Calculations on monoclinic Al1 As3 B2 N6 [Cm] (cell parameters taken from Ga3AlB2N6) with r²SCAN yield a mean nearest-neighbor separation of 1.684 Å and an average nearest-neighbor distance at the 3-coordinate As site of 1.898 Å.